| Formula | Symmetry | Case | Method | Remark | Result | experimental value |
|---|---|---|---|---|---|---|
| In5AlP6 | P-4m2 | external pressure of 1.5 GPa | DFT (PBEsol) | doubtful | average electronic part of the relative permittivity 10.69; mean long-wavelength refractive index 3.269 | - |
| t-zirconium oxide | - | +3% uniaxial strain parallel to [110] | DFT (PBE) | - | average electronic part of the relative permittivity 5.544; mean long-wavelength refractive index 2.355 | ZrO2 (tetragonal, P42/nmc): refractive index = 2.05 (film, visible region, approximate); unstrained ZrO2 (tetragonal, P42/nmc): electronic permittivity = 4.9 (orientation average) |
| NaCl-type lithium hydride | - | +1% uniaxial strain parallel to [111] | DFT (PBE) | - | average electronic part of the relative permittivity 4.372; softest optical mode frequency at q = 0 (negative if unstable) 576.4 cm^-1 | unstrained LiH (Fm-3m): electronic permittivity = 3.6 (table mostly at 300 K) |
| Ga2AlPAs2 | P3m1 | (11-20) plane strained biaxially by +1.5%, remaining dimensions unchanged | DFT (PBEsol) | doubtful | average electronic part of the relative permittivity 11.82; mean long-wavelength refractive index 3.438 | - |
| aluminium nitride | F-43m | - | DFT (PBE) | - | average electronic part of the relative permittivity 4.584; mean long-wavelength refractive index 2.141; birefringence (ne − no) 0.000 | electronic permittivity = 4.2 (zinc blende); AlN (wurtzite, P63mc): refractive index = 2.15 (300 K, infrared) |
| potassium tetrabromopalladate | P4/mmm | with the lattice vectors of K2PdCl4 | DFT (PBEsol) | doubtful | average electronic part of the relative permittivity 3.682; mean long-wavelength refractive index 1.919 | - |
| CdZnSeS | Pmm2 | -2% biaxial strain in the (001) plane | DFT (PBE) | doubtful | average electronic part of the relative permittivity 6.979 | - |
| zinc telluride | F-43m | - | DFT (PBEsol) | doubtful | average electronic part of the relative permittivity 9.123; mean long-wavelength refractive index 3.021 | electronic permittivity = 7.3 (zincblende), refractive index = 2.7 (zincblende, 300 K) |
| Mg4CuGaO6 | P2/m | - | DFT (PBEsol) | doubtful | average electronic part of the relative permittivity 4.280; mean long-wavelength refractive index 2.069 | - |
| vacancy-ordered double perovskite rubidium hexabromoplatinate(IV) | Fm-3m | - | DFT (PBE) | doubtful | average electronic part of the relative permittivity 3.722; mean long-wavelength refractive index 1.929 | - |
| InAlN2 | P3m1 | -1.5% uniaxial strain parallel to [0001] | DFT-LDA | doubtful | average electronic part of the relative permittivity 6.113 | - |
| LiPSe2 | Cc | with the lattice vectors of LiAsSe2 | DFT (PBE) | doubtful | average electronic part of the relative permittivity 8.442; mean long-wavelength refractive index 2.906 | - |